Simulation summary

the reaction CCCC* → 2 C2* on Si-terminated MnP-type RhSi(011) (axes b < a < c) was studied in harmonic transition-state theory on rev-vdW-DF2 (remark: this method missed its lab check on barriers), where its log10(kf/s⁻¹) at 200 °C equals -9.4, its log10(kf/s⁻¹) at 300 °C equals -5.6, its log10(kf/s⁻¹) at 400 °C equals -2.9 and its log10 kb (s⁻¹ per site, unit coverages) at 300 °C equals 1.7.

Within r²SCAN-D4//PBE0-D3(BJ), the gas-phase reaction TiCp(NMe2)3 + H2O → Ti(NMe2)3(OH) + CpH (remark: not checked against measurements; the barrier from the reactants' complex may be much higher) is found to have a Δ‡H (one step, 298 K, from separated reactants) of 62.9 kJ mol⁻¹.

the gas-phase reaction GeH3Me → GeH2Me + H was studied in PBE0-D3(BJ), where its BDE at 298 K equals 342.2 kJ mol⁻¹ and its reaction entropy ΔSr (298 K, 1 bar) equals 127 J/(mol K).

Within binary-encounter-Bethe (BEB) theory on Hartree-Fock orbitals with an ωB97M-V threshold, gaseous NiBr(NH2) (name: amidobromonickel) (remark: not checked against measurements; its ionization threshold is unsure; Hartree-Fock's electronic state may differ from DFT's) is found to have a total ionisation cross section σ_ion for 10 eV electrons of 0.0211 Å², a total ionisation cross section σ_ion for 12 eV electrons of 0.478 Å², a total ionisation cross section σ_ion for 15 eV electrons of 1.88 Å², a total ionisation cross section σ_ion for 20 eV electrons of 3.98 Å², a total ionisation cross section σ_ion for 30 eV electrons of 6.69 Å² and a total ionisation cross section σ_ion for 50 eV electrons of 8.87 Å².

Within r²SCAN on HSE06 geometries, W on Ti's site in rutile TiO2 (P42/mnm) (charge +1, spin 1/2, about D2h symmetry, nucleus: Ti with 6 O at 1.93 to 1.99 Å, 2.98 Å from the atom with the most spin, mean of 2 alike) (remark: not checked against measurements) is found to have a CQ(⁴⁷Ti) of -12.9 MHz.

An O atom (bonded to 3 In and 1 Zn; 2.71 Å from the defect) at an O vacancy (charge 0; the missing O was bonded to 3 In and 1 Zn; nearest metals In at 1.7 Å, Zn at 1.7 Å, In at 2.3 Å, In at 2.6 Å and Ga at 3.6 Å) in am-InGaZnO₄ was studied in r2SCAN (remark: such values missed their lab check; a learned potential made the glass), where its C_Q(¹⁷O) equals 2.73 MHz and its EFG tensor asymmetry equals 0.61.

Within HSE06, V_Ga in zincblende gallium monophosphide (F4̄3m) (charge 0, spin 3/2, about Td symmetry, nucleus: P with 3 Ga at 2.36 Å, with the most spin, mean of 4 alike) is found to have a local spin population from Voronoi analysis of 0.533 electrons, a spin-up minus spin-down s occupation in the atom's PAW sphere of 0.028 electrons and a local p-channel spin population (PAW-sphere projection) of 0.282 electrons.

The reaction Et* + H* → C2H6 (ligand's removal by adsorbed hydrogen; following C2H6 → Et* + H*) on bare Ir(111) (1.02 nm² cell) was studied in transition-state theory on r²SCAN+rVV10 (remark: not checked against measurements), where its log10(k/s⁻¹) at 100 °C equals 4.4, its log10(k/s⁻¹) at 200 °C equals 6.3, its log10(k/s⁻¹) at 300 °C equals 7.5 and its log10(k/s⁻¹) at 400 °C equals 8.4.

The reaction Si-O + H2O → Si-OH + H-O of one molecule with one Si-O bond in organosilicate glass (SiCOH) with CH2 as a quarter of its bridges (modelled as Si32C16O48H32) (at one 1.63 Å bond picked as typical, with the attacked Si bonded to 4 O, and the leaving O to 2 Si at an angle of 144° to the bond, before the molecule comes) was studied in r²SCAN+rVV10 (remark: the glass is a bond-switching model), where its Bader charge on the attacked Si atom equals 3.28 e and its net Bader charge on the departing O equals -1.64 e.

Intact adsorbed acetone on bare, unpassivated (001) surface of the C54 polymorph of TiSi₂ (adsorbed at a surface density of 0.64 × 10¹⁴ per cm²) was studied in r²SCAN on r²SCAN+rVV10 geometries (remark: the thin slab distorts; the surface is metastable, as it has a lower form), where its adsorbate-modified work function equals 3.56 eV.

One CO2 molecule in amorphous H₁₂Si₁₀₈ (a-Si:H, 10 at.% H) (most stable site in a single supercell, center 2.8 Å from the nearest unperturbed host atom, shortest guest–host distance d(O–Si) = 2.87 Å, static) was studied in r²SCAN+rVV10 (remark: a learned potential made the glass; for the intact gas, which may also react with the glass), where its harmonic vibrational frequency of the guest's highest mode with the glass atoms frozen equals 2370 cm^-1, its rigid-host harmonic frequency ω of guest mode 2 (in descending order of frequency) equals 1330 cm^-1, its guest harm. vib. freq. (3rd highest, glass fixed) equals 520 cm^-1, its 4th highest guest harmonic frequency in the frozen-host approximation equals 440 cm^-1, its 5th highest guest harmonic frequency in the frozen-host approximation equals 200 cm^-1 and its 6th highest guest harmonic frequency in the frozen-host approximation equals 200 cm^-1.

D024 HfPd₃ (P6₃/mmc) (DFT-r2SCAN optimised crystal structure) was studied in LAK + Boltzmann transport with a constant mean free path (remark: not checked against measurements), where its transverse orbital magnetoresistance Δρ/ρ at Bλ = 100 T nm (averaged over three axes) equals 0.82 %, its transverse orbital magnetoresistance Δρ/ρ at Bλ = 1000 T nm (averaged over three axes) equals 36 %, its longitudinal orbital magnetoresistance Δρ/ρ at Bℓ = 100 T nm, averaged over three axes equals 0.14 % and its longitudinal orbital magnetoresistance Δρ/ρ at Bℓ = 1000 T nm, averaged over three axes equals 3.7 %.

the gas-phase dissociative ionization e⁻ + SiF4(NMe3) → SiF3(NMe3)⁺ + F + 2 e⁻ was studied in PBE0-D3(BJ)//ωB97X-D3(BJ) (remark: not checked against measurements), where its thermochemical onset at 0 K equals 11.47 eV.

Within ωB97M-V//ωB97X-D3(BJ), the reaction TaCl₅(g) + e⁻ → TaCl₄(g) + Cl⁻(g) (remark: not checked against measurements) is found to have a thermochemical onset at 0 K of -0.07 eV.

a shorted metal-ferroelectric-metal structure of Pca2_1 Hf₀.₅Zr₀.₅O₂(001) with W(110) as top and bottom electrodes (8 cation planes thick, ordered alloy, bcc W strained to fit the film, abrupt single-domain model, polarization counted from cubic fluorite, with 1/2 O added and 1/2 H added for each outermost cation at its top interface, at the top electrode) was studied in RPBE on r²SCAN+rVV10 geometries (remark: the same calculation in r2SCAN+rVV10 missed its lab check; includes any change in the interface's bonding), where its n-type SBH difference between polarization states (away from minus toward the electrode) equals 0.01 eV.

a near-interface interstitial H atom in the pseudomorphic Al₀.₅Ga₀.₅N-on-GaN(0001) stack (in GaN, 5.3 Å from the Ga-face GaN(0001)/Al₀.₅Ga₀.₅N interface (no. 1), bonded to 1 N for q = +1 and 3 Ga for q = -1) was studied in HSE06 (remark: one site in one model; this method missed its lab check), where its effective correlation energy U (negative for negative-U behavior), charge state 0 equals -1.77 eV.

Within r²SCAN+rVV10, benzaldehyde adsorbed on hydroxylated monoclinic ZrO2(-111), with 4.5 bridging OH per nm² (molecular adsorption, coverage 0.75 nm⁻²) (remark: a bond of the surface opens) is found to have a shortest adsorbate–surface O–Zr distance of 2.08 Å, a shortest adsorbate–surface C–O distance of 1.51 Å, a largest Δr(C–O) upon adsorption of 0.121 Å, a largest-magnitude change in C-C bond length on adsorption (signed) of 0.049 Å and a largest Δr(C–H) upon adsorption of -0.010 Å.

Within RPBE//r²SCAN+rVV10, the reaction AsH2C(CH3)3(g) → AsHC(CH3)3* + H* (dissociative adsorption; AsHC(CH3)3 goes to the In atom and H to the P atom) at two bonded surface atoms (bare In and bare P) on clean (110) InP (periodic cell with a 1.47 nm² cross section) (remark: not checked against measurements) is found to have an energy change on reactant adsorption (adsorbed minus separated) of -0.12 eV and an energy change on forming the product from the separated reactants of -0.26 eV.

the gas-phase dissociative ionization e⁻ + Fe(CO)2(NO)2 → Fe(CO)(NO)2⁺ + CO + 2 e⁻ was studied in ωB97M-V//ωB97X-D3(BJ) (remark: not checked against measurements; spin-contaminated), where its thermochemical onset at 0 K equals 8.57 eV.

splitting of chemisorbed CHCHCHCHC into adsorbed CCHCHCHC and a hydrogen adatom on Al-terminated θ-CuAl₂(001) was studied in r²SCAN+rVV10//rev-vdW-DF2 (remark: the same calculation in rev-vdW-DF2 missed its lab check), where its forward barrier Ea,fwd, referenced to the adsorbed reactant equals 0.98 eV.

Within HSE06, Oᵢ in BN (boron nitride) (F4̄3m) (charge state q = 0) (remark: from a small supercell, whose images affect the defect strongly) is found to have a smallest eigenvalue of the on-site force-constant matrix of O of 14.1 eV/Å², an on-site IFC of O (intermediate axis) of 45.6 eV/Å² and an on-site force constant of O along the stiffest direction of 81.2 eV/Å².

gaseous TaF5(PH3)⁻ (doublet, anion of: pentafluoro(phosphine)tantalum) was studied in ωB97X-D3(BJ), where its max. bond angle F-Ta-P equals 179 degrees.

An N atom (in a molecule with no bond to the surface; bonded to 2 N; accepting 2 H bonds from O) of intact adsorbed benzotriazole on OH-terminated α-cristobalite SiO₂(101) bearing 4.9 single Si–OH groups per square nanometer (adsorbed at a surface density of 0.61 × 10¹⁴ per cm²) was studied in PBEsol ΔSCF on r²SCAN+rVV10 geometries (remark: not checked against measurements), where its core-level N 1s binding-energy shift (relative to N bonded to 2 N in gaseous benzotriazole) equals 0.16 eV.

The reaction O-H* + Zr(NMe2)4 → O-Zr(NMe2)3* + HNMe2 (Zr(NMe2)4 = tetrakis(dimethylamido)zirconium) on Cu₂O(100) with 5.6 bridging OH per 100 Å² (model for the native oxide on copper) (supercell area 1.43 nm², p_gas = 10 Pa) was studied in transition-state theory on HSE06-D3(BJ)//r²SCAN+rVV10 (remark: r2SCAN+rVV10 missed its lab check on sticking probabilities; a higher saddle may lie on the way; an upper limit; no saddle was found), where its log10 of the probability of reaction per gas-surface collision at 250 °C equals 0.0.

Within RPBE//rev-vdW-DF2, the reaction CH3C(CH3)CH3* → CH3C(CH2)CH3* + H* on Si-terminated tetragonal WSi2(112) is found to have a forward barrier Ea,fwd, referenced to the adsorbed reactant of 1.98 eV.

an As dangling bond (backed by two Ga and one Al) near the interface of Al2O3 on As-terminated GaAs(001) (1.0 Å into the GaAs from interface 2, the lower As-terminated (001) face of GaAs against Al2O3, total charge 0, reaction: among the atoms of As• + HF, a step that breaks As-H and Al-F and forms As-H and Al-F) was studied in HISS + transition-state theory with a kT/h prefactor (remark: one path at one site in one model; a more direct path may be much lower; the dangling bond's spin starts on another atom; an end point may not be fully relaxed; more than one step, with one saddle converged; not checked against measurements), where its log10 of the ZPE-corrected forward rate constant in s⁻¹ at 125 °C equals -11.5, its log10 of the ZPE-corrected forward rate constant in s⁻¹ at 400 °C equals -1.3, its log10(k_reverse [s⁻¹]) at 125 °C, incl. ZPE equals 3.3 and its log10(k_reverse [s⁻¹]) at 400 °C, incl. ZPE equals 7.4.

Within r2SCAN, the 13 non-hydroxyl O atoms (those within 4 Å of the defect) at interstitial H (charge +1; as a hydroxyl; nearest metals Zn at 2.4 Å, Zn at 2.5 Å, In at 2.5 Å, Zn at 2.5 Å and Ga at 2.6 Å) in amorphous In-Ga-Zn oxide (In:Ga:Zn = 5:1:6) (remark: not checked against measurements; a learned potential made the glass; without the cell's charged background, about 0.2 eV higher per unit of positive charge) is found to have a mean O 1s ΔBE (initial state, same atoms, defective minus defect-free) of 0.13 eV.

Moᵢ in 4H-carborundum was studied in HSE06 (remark: a lower state may be missing; this method missed its lab check on levels), where its emission linewidth at 300 K for hole capture by the 0 charge state equals 0.45 eV.

the reaction SiOI₂(g) + e⁻ → SiOI(g) + I⁻(g) was studied in B2GP-PLYP-D3(BJ)//ωB97X-D3(BJ) (remark: not checked against measurements), where its thermochemical onset at 0 K equals -0.21 eV.

Within r²SCAN+rVV10, zinc blende AlN with Hf on 4.17% of the cation sites and C on 4.17% of the anion sites (stress-free, one quasi-random Al46Hf2C2N46 cell) is found to have an effective coordination number of aluminum of 4.0, a mean bond distance of Al to its bonded neighbours of 1.899 Å, an effective coordination number of hafnium of 4.0, a mean bond distance of Hf to its bonded neighbours of 2.044 Å, an effective coordination number of carbon of 3.9 and a mean bond distance of C to its bonded neighbours of 1.954 Å.

the THF-loss channel leading to SnH₂⁻ in gas-phase DEA to SnH₂·THF (thf: tetrahydrofuran) was studied in ωB97M-V//ωB97X-D3(BJ) (remark: not checked against measurements), where its thermochemical onset at 0 K equals -0.42 eV.

Within r2SCAN, an In atom (bonded to 5 O; to 6 O without the defect; 3.81 Å from the defect) at interstitial H (charge -1; as H on metal; nearest metals Zn at 1.7 Å, In at 1.9 Å, Zn at 2.7 Å, Ga at 2.9 Å and Zn at 3.4 Å) in amorphous oxide with a metal composition of In:Ga:Zn = 1:1:2 (remark: not checked against measurements; a learned potential made the glass; usually not the lowest form at this charge; includes a lasting rearrangement of the glass; without the cell's charged background, about 0.2 eV higher per unit of positive charge; with the core hole its sign may differ) is found to have an initial-state contribution to the In 1s binding energy shift from the average over In atoms in the defect-free film of 0.03 eV and an initial-state contribution to the In 1s binding energy shift, referenced to the same atom with no defect present of 0.06 eV.